DFT results

WC gives a (010) slab of Ni2GeSi [Pmn2_1, orthorhombic] (slab thickness = 10.7 Å) a theoretical E_gap of 0.00 eV.

rSCAN gives a free-standing 2D crystal of Fe2SSe [P4mm, tetragonal] (N = 4 layers) (remark: doubtful) a theoretical E_gap of 0.00 eV.